DFT results

## polar orthorhombic (Pca21) Hf0.25Zr0.75O2 with Si on 3.12% of the cation sites, stress-free, one quasi-random Zr24Hf7SiO64 cell
r2SCAN+rVV10 results
effective coordination number of Si: 5.0
mean bond length of Si: 1.802 Å
effective coordination number of Zr: 6.6
mean bond length of Zr: 2.140 Å
effective coordination number of Hf: 6.6
mean bond length of Hf: 2.122 Å